beta-Ga2O3 (space group C2/m), Al on Ga's site next to Ca on Ga's site, charge 0, spin 1/2, on the Ga site with 6 O at a mean 2.00 Å and the Ga site with 6 O at a mean 2.00 Å, about C1 symmetry, nucleus: Ga with 4 O at 1.83 to 1.87 Å, 4.19 Å from the atom with the most spin | r²SCAN on HSE06 geometries (remark: the isotropic part lacks core polarization; in a test radical the isotropic part was over 25% off the all-electron value) | isotropic hf interaction constant a of ⁶⁹Ga: -13.4 MHz | axial hyperfine coupling constant b of ⁶⁹Ga (with A∥ = a + 2b): 1.68 MHz
wurtzite gallium mononitride (space group P6_3mc, No. 186), Li_Ga–Mn_Ga pair, charge 0, spin 1, about Cs symmetry, nucleus: Ga with 4 N at 1.87 to 2.04 Å, 3.21 Å from the atom with the most spin, mean of 2 alike | DD-PBE0 on HSE06 geometries (remark: the isotropic part lacks core polarization) | isotropic hf interaction constant a of ⁶⁹Ga: 22.1 MHz | axial hyperfine coupling constant b of ⁶⁹Ga (with A∥ = a + 2b): 1.83 MHz
zinc-blende GaP (space group F-43m), Ge on P's site, charge 0, spin 1/2, about C1 symmetry, nucleus: Ga with 3 P at 2.34 to 2.36 Å and 1 Ge at 2.52 Å, 2.52 Å from the atom with the most spin | r²SCAN on HSE06 geometries (remark: sensitive to the k-mesh; the isotropic part lacks core polarization; in a test radical the isotropic part was over 25% off the all-electron value) | isotropic hf interaction constant a of ⁶⁹Ga: 38.5 MHz | axial hyperfine coupling constant b of ⁶⁹Ga (with A∥ = a + 2b): 39.8 MHz